Calculated properties

Mn₂Tb₅O₁₂ (C2/m) was studied in r2SCAN+U, where its formation energy from the elements equals -3.2 eV atom⁻¹.

Within DFT-r2SCAN, Nb₂N (Pnnm) is found to have a nearest-neighbour bond length d(Nb–N) of 2.16 Å.

Al₄Ta₂Sc (I4/mmm) was studied in DFT-r2SCAN, where its mean imaginary part of the interband dielectric function from 800 to 2500 nm equals 30.

Within r2SCAN+rVV10, Sn₃CaI₈ (R-3m) is found to have a formation energy from the elements of -0.9 eV atom⁻¹.

Within r2SCAN+rVV10, Ba6NiPt2 (C2/m) is found to have a 450 nm reflectance of 34 %, a 550 nm reflectance of 43 %, a 633 nm reflectance of 43 % and a 650 nm reflectance of 45 %.

Within DFT-r2SCAN, Ga₂Rh₄FeCr (P4/mmm) is found to have a Cr atomic magnetic moment μ(Cr) of 2.89 μB, a Fe atomic magnetic moment μ(Fe) of 3.42 μB and a Rh atomic magnetic moment μ(Rh) of 0.45 μB.

Within DFT-r2SCAN, YLa₃N₄ (P2/c) is found to have a Pugh's ratio B/G of 2.02, a P-wave velocity VP of 5.80 km s⁻¹, a S-wave velocity VS of 3.17 km s⁻¹, an average sound speed v_avg of 3.53 km s⁻¹, a characteristic Debye temperature Θ of 404 K and a minimum lattice thermal conductivity of 1.0 W m⁻¹ K⁻¹.

Within DFT-r2SCAN, Zr₂S₃ (C2/m) is found to have a bulk modulus B0 of 84 GPa.

CuCrMg₁₄ (Amm2) was studied in DFT-r2SCAN, where its Cr 3d electron count per atom (filled states) equals 5.2, its Cr 3d-band center vs. EF (occupied states) equals -1.94 eV, its Cu 3d electron count per atom (filled states) equals 9.8 and its Cu 3d-band center vs. EF (occupied states) equals -2.86 eV.

ZnMgY (P6₃/mmc) was studied in DFT-r2SCAN, where its unscreened free-carrier plasma energy ħω_p equals 4.49 eV, its lowest bare plasma energy over all polarisations equals 4.17 eV, its position of the lowest plasmon resonance equals 12.45 eV, its percentage of solar radiation absorbed by an opaque slab equals 44 %, its visible light transmittance of a 10 nm film equals 26 % and its spectral width of the indefinite-permittivity range equals 0.00 eV.

Within DFT-r2SCAN, V5Ru6In (Immm) is found to have a ρλ figure of merit along the worst transport axis of 19.7 ×10⁻¹⁶ Ω m² and a spin polarization of the current of 42 %.

NpYNa₂O₆ (P2₁/c) was studied in DFT-r2SCAN, where its electric field gradient Vzz at Np equals 8.99 ×10²¹ V/m² and its neptunium electric field gradient (EFG) asymmetry parameter equals 0.39.

Within r2SCAN+U shifted to the HSE06 gap, AlNiBi₂O₆ (R3) is found to have a RI at 589 nm (polarization ⊥ c) of 1.88 and a refractive index n in the crystallographic c direction at λ = 589 nm of 2.29.

Within DFT-r2SCAN, Ga₂Zn₃Sc₂ (C2/m) is found to have a 450 nm reflectance of 48 %, a 550 nm reflectance of 52 %, a 633 nm reflectance of 52 % and a 650 nm reflectance of 51 %.

AcAu3Si (I4mm) was studied in DFT-r2SCAN, where its mean atomic volume equals 22 Å³ per atom.

Within DFT-r2SCAN, In₃Zn₄AgLa₂ (P-4m2) is found to have a density of states at the Fermi level of 0.38 per eV per atom.